Computed values

Y3Co2Zn (P4/mmm, no. 123); r²SCAN; elastic constant C13 49.00 GPa; elastic constant C33 99.15 GPa; elastic constant C44 42.77 GPa; largest spin moment on one atom 1.467 μB; Poisson's ratio (Hill average) 0.261; longitudinal speed of sound in a polycrystal 4.477 km/s